NiAuSi4 [P4/mmm] by r2SCAN meta-GGA → density of states within about 0.2 eV of the Fermi level 0.353 states/eV per atom
Au6CSi2 [P-62m] by DFT (PBE) (remark: doubtful) → density of states within about 0.2 eV of the Fermi level 0.354 states/eV per atom
ordered W0.5Mo0.5N [P6_3/mmc] by DFT (PBEsol) → density of states within about 0.2 eV of the Fermi level 0.335 states/eV per atom
NiHgPb4 [I422] by DFT (PBEsol) → density of states within about 0.2 eV of the Fermi level 0.479 states/eV per atom
InBAsSb [R3m] by DFT-LDA → density of states within about 0.2 eV of the Fermi level 0.353 states/eV per atom, mean Fermi velocity 8.694 10⁵ m/s
Zn2TiMnO6 [P4/mmm] by PBE+U (remark: doubtful) → density of states within about 0.2 eV of the Fermi level 0.175 states/eV per atom, spin polarisation near the Fermi level 17.43 %
NbW2CN2 [P-6m2], ε_biax = -0.8% in the (0001) plane by PBE+SOC → density of states within about 0.2 eV of the Fermi level 0.278 states/eV per atom
Hf2TiC3 [I4/mmm] by optB88-vdW → density of states within about 0.2 eV of the Fermi level 0.136 states/eV per atom
SbTaS2Se2 [P-6m2], uniaxial [11-20] strain of +1% by vdW-DF-C09 → density of states within about 0.2 eV of the Fermi level 0.617 states/eV per atom
Cd3SeTe2 [P-3m1], P = 3 GPa by DFT (PBE) (remark: doubtful) → density of states within about 0.2 eV of the Fermi level 0.336 states/eV per atom
zinc-blende WN by WC → density of states within about 0.2 eV of the Fermi level 0.916 states/eV per atom, mean Fermi velocity 4.869 10⁵ m/s
Ti3CN2 [P-3m1], ε_biax = +1.5% in the (11-20) plane by LAK (remark: doubtful: the k-mesh, or the interpolation on it, may be too coarse) → density of states within about 0.2 eV of the Fermi level 0.385 states/eV per atom
Hf5MoC4 [P-3m1] by vdW-DF-cx → density of states within about 0.2 eV of the Fermi level 0.374 states/eV per atom
ordered In0.5Ga0.5As [P4/mmm], with the lattice vectors of InGaSb2 by r2SCAN meta-GGA → density of states within about 0.2 eV of the Fermi level 0.382 states/eV per atom, mean Fermi velocity 8.982 10⁵ m/s
rock-salt CdTe [Fm-3m] by r2SCAN meta-GGA → density of states within about 0.2 eV of the Fermi level 0.339 states/eV per atom, mean Fermi velocity 5.102 10⁵ m/s
MoSnS4 [Cmmm], with the lattice vectors of VSnS4 by DFT (PBE) → density of states within about 0.2 eV of the Fermi level 0.517 states/eV per atom, spin polarisation near the Fermi level 14.78 %, largest spin moment on one atom 0.728 μB